First-principles data

| Formula | Space group | System | Theory | Remark | Result |
|---|---|---|---|---|---|
| trigonal WSnSSe<sub>3</sub> | P3m1, no. 156 | using the TiWSSe<sub>3</sub> cell parameters | TM | - | DOS within ~0.2 eV of E<sub>F</sub> 0.229 states/eV per atom |
| tetragonal In<sub>2</sub>Co<sub>2</sub>LaB | P4/mmm, no. 123 | - | r2SCAN | without LO-TO splitting | highest-frequency Γ mode without LO–TO splitting 431 cm^-1 |
| orthorhombic Al<sub>5</sub>TaTi<sub>2</sub> | Pmmm, no. 47 | - | MACE-MPA-0 (machine-learned potential) | - | incompressibility 135 GPa |
| trigonal TiSnS<sub>2</sub>Se<sub>2</sub> | P3m1, no. 156 | pressure: 8 GPa | TPSSh | doubtful: the gap is so narrow that the bands may be crossed or inverted | computed direct gap E<sub>g</sub>,dir 0.398 eV |